Simulation summary

LiMn2(PO4)2·2H2O (P1) was studied in r2SCAN+U, where its elastic shear modulus equals 35 GPa and its tensile modulus equals 89 GPa.

Within r2SCAN+U, Mg3 Mn1 O4 (Cmmm, #65) is found to have an elastic shear modulus of 112 GPa and a tensile modulus of 274 GPa.

Within r²SCAN, Au2 Pd7 Ta3 (I4/mmm, #139) is found to have an elastic shear modulus of 84 GPa and a tensile modulus of 224 GPa.

K2 P2 S6 (Immm, #71) was studied in r2SCAN+rVV10, where its elastic shear modulus equals 7 GPa and its tensile modulus equals 19 GPa.